Calculated properties

crystal & symmetry & method & ΔE_g (smallest vertical gap minus band gap, HSE06 with SOC) [eV] & spin–orbit lowering of the HSE06 gap E_g [eV] \\
\hline
Al2GeTe & I-42d & HSE06 with spin-orbit coupling & 0.00 & 0.16 \\
tetragonal AgGaTe2 & I-42d & HSE06 with spin-orbit coupling & 0.00 & 0.23 \\
hexagonal SrIn2As2 & P63/mmc & HSE06 with spin-orbit coupling & 0.00 & 0.02 \\
tetragonal Ba4Hf3O10 & I4/mmm & HSE06 with spin-orbit coupling & 0.04 & 0.02 \\
K2Ga(CO3)(PO4) & P21/m & HSE06 with spin-orbit coupling & 0.00 & 0.00 \\
tetragonal MgHg4Te5 & I-4 & HSE06 with spin-orbit coupling & 0.00 & 0.30 \\
monoclinic CaSc2Te4 & P2/m & HSE06 with spin-orbit coupling & 0.00 & 0.31 \\
TlGeF3 & P1 & HSE06 with spin-orbit coupling & 0.24 & 0.40 \\